{"formula": "AlMgLa2", "sg": "No. 123", "xc": "r2SCAN meta-GGA", "average partial charge on lanthanum by Bader partitioning [e]": 0.93, "average partial charge on magnesium by Bader partitioning [e]": -0.46, "average partial charge on aluminum by Bader partitioning [e]": -1.40}
{"formula": "ZrTaAl2", "sg": "Pnma", "xc": "r2SCAN meta-GGA", "PDOS(E_F) of zirconium 4d orbitals per eV per atom of Zr": 0.57, "PDOS(E_F) of tantalum 5d orbitals per eV per atom of Ta": 0.67, "PDOS(E_F) of aluminum 3p orbitals per eV per atom of Al": 0.15}
{"formula": "La3NbO4S3", "sg": "Pna21", "xc": "r2SCAN shifted to the HSE06 gap", "refractive index along the a axis at 589 nm": 2.52, "refractive index along the b axis at 589 nm": 2.47, "index of refraction along c at a wavelength of 589 nm": 2.50}
{"formula": "C12H10Cl3N2Sb", "sg": "No. 2", "xc": "r2SCAN+rVV10", "band-gap shift per unit pressure [meV/GPa]": -69.1, "computed band-gap deformation potential dE_g/d ln V [eV]": 0.90, "computed rate of change of the minimum vertical gap with the natural logarithm of volume [eV]": 0.80, "K [GPa]": 13.1}
{"formula": "BeGdRbTe3", "sg": "No. 63", "xc": "r2SCAN+rVV10", "atomic volume [Å³ per atom]": 33.3}
{"formula": "AgTlKCl6", "sg": "No. 5", "xc": "r2SCAN+rVV10", "effective electron mass in the b direction [mₑ]": 5.3, "effective mass of electrons at an angle of 8° to the normal of the ab plane [mₑ]": 26}
{"formula": "Pd4Se", "sg": "Fdd2", "xc": "r2SCAN meta-GGA", "real part of the dielectric constant at a wavelength of 633 nm": -5.3, "imaginary part of the relative permittivity at 633 nm": 20}
{"formula": "ZrSiP2", "sg": "Pm", "xc": "r2SCAN meta-GGA", "elastic stiffness C46 [GPa]": 0.4}